Computed values

1. CH2NCH2 adsorbed on Ir(111): rev-vdW-DF2 shortest bond from adsorbate C to surface Ir 2.14 Å, shortest bond from adsorbate N to surface Ir 2.09 Å, C-H bond length within the adsorbate 1.10 Å, C-N bond length within the adsorbate 1.41 Å
2. CNH2 on the silicon-terminated IrSi(011) surface, Miller index referred to axes b < a < c: rev-vdW-DF2 shortest bond from adsorbate C to surface Ir 1.96 Å, C-N bond length within the adsorbate 1.32 Å, N-H bond length within the adsorbate 1.02 Å
3. Ir(C2H4)2Cp adsorbed on Al/Ir-terminated IrAl(110): rev-vdW-DF2 shortest bond from adsorbate C to surface Ir 2.43 Å, longest Ir-C bond length within the adsorbate 2.38 Å, longest C-C bond length within the adsorbate 1.46 Å